DFT results

compound & symmetry & system & method & density of states within about 0.2 eV of the Fermi level [states/eV per atom] \\
\hline
MgNiIn & Pnma & (010) surface, 8.6 Å film & HSE03 & 0.434 \\